ordered TiS₀.₈Se₁.₂ (No. 8) (ordered, space group Cm, 47% unlike pairs) was studied in SevenNet-l3i5 (machine-learned potential) (remark: doubtful: it includes the strain energy of another functional's geometry), where its relative energy vs. the C2/m ordering with 53% heteroatomic pairs equals -5.477 meV per atom.